Simulation summary

Within r²SCAN with HSE06 band edges, Al on Mg's site in SrMgGe (Pnma) (in the growth that favours it most) (remark: further charges may be stable) is found to have a formation energy with the Fermi level at midgap of 0.32 eV.
Within r²SCAN+rVV10 with HSE06 band edges, the sulfur vacancy in Bi₂Se₂S (R3m, #160) (optimal growth conditions for forming the defect) (remark: further charges may be stable) is found to have a formation energy with the Fermi level at midgap of 0.26 eV.
The calcium vacancy in baghdadite (ZrCa₃Si₂O₉) (4e (0.36, 0.08, 0.39), under optimal growth conditions for forming this defect) was studied in r²SCAN with HSE06 band edges, where its formation energy with the Fermi level at midgap equals 0.62 eV.
Within r²SCAN with HSE06 band edges, nitrogen incorporated on the sulfur sublattice in olivine-type Mg₂GeS₄ (4c site at fractional coordinates (0.41, 0.25, 0.28), growth optimized for forming this defect) is found to have a formation energy with the Fermi level at midgap of 2.31 eV.
Tin incorporated on the indium sublattice in GaIn₂F₅ (C2/c, #15) (optimal growth conditions for forming the defect) was studied in r²SCAN+rVV10 with HSE06 band edges (remark: further charges may be stable), where its formation energy with the Fermi level at midgap equals 0.67 eV.
Within r²SCAN with HSE06 band edges, copper incorporated on the gallium sublattice in zinc-blende gallium(III) arsenide (F4̄3m, #216) (optimal growth conditions for forming the defect) (remark: further charges may be stable) is found to have a formation energy with the Fermi level at midgap of 0.74 eV.
Within r²SCAN with HSE06 band edges, aluminum incorporated on the zinc sublattice in Zn₇MgO₈ (Cm, #8) (Wyckoff site 2a, (x, y, z) = (0.58, 0, 0.67), atomic chemical potentials minimizing the defect formation energy) is found to have a formation energy with the Fermi level at midgap of -1.02 eV.
Nitrogen incorporated on the selenium sublattice in CuBaSeF (P4/nmm, #129) (optimal growth conditions for forming the defect) was studied in r²SCAN with HSE06 band edges, where its formation energy with the Fermi level at midgap equals 3.64 eV.
Within r²SCAN with HSE06 band edges, C on S's site in B2CS (I-42d) (in the growth that favours it most) is found to have a formation energy with the Fermi level at midgap of 1.69 eV.
Fluorine incorporated on the oxygen sublattice in KBePO₄ (potassium beryllium phosphate) (Pna2₁, #33) (Wyckoff site 4a, (x, y, z) = (0.01, 0.59, 0.01), atomic chemical potentials minimizing the defect formation energy) was studied in r²SCAN with HSE06 band edges, where its formation energy with the Fermi level at midgap equals 1.12 eV.
Lanthanum incorporated on the mercury sublattice in ZnHgS₂ (P4̄m2, #115) (optimal growth conditions for forming the defect) was studied in r²SCAN with HSE06 band edges, where its formation energy with the Fermi level at midgap equals 1.16 eV.
Mg on Na's site in Na8GeAs4 (Fd-3m) (site 16c at 0 0 0, in the growth that favours it most) was studied in r²SCAN with HSE06 band edges, where its formation energy with the Fermi level at midgap equals 0.47 eV.
Within r²SCAN with HSE06 band edges, the oxygen vacancy in orthorhombic perovskite bismuth indate (Pna2₁, #33) (Wyckoff site 4a, (x, y, z) = (0.17, 0.16, 0.23), atomic chemical potentials minimizing the defect formation energy) (remark: further charges may be stable) is found to have a formation energy with the Fermi level at midgap of 1.64 eV.
Selenium incorporated on the chlorine sublattice in CdC₄N₂H₄Cl₂ (C2/m, #12) (equilibrated with the crystal's decomposition phases) was studied in r²SCAN+rVV10 with HSE06 band edges, where its formation energy with the Fermi level at midgap equals 1.86 eV.
Ba on Ag's site in BaAg2PdF6 (C2/m) (in the growth that favours it most) was studied in r²SCAN with HSE06 band edges (remark: further charges may be stable), where its formation energy with the Fermi level at midgap equals 2.03 eV.
An antimony-on-selenium antisite defect in antimonselite (antimony(III) selenide) (4c site at fractional coordinates (0.37, 0.25, 0.55), growth optimized for forming this defect) was studied in r²SCAN+rVV10 with HSE06 band edges, where its formation energy with the Fermi level at midgap equals 0.72 eV.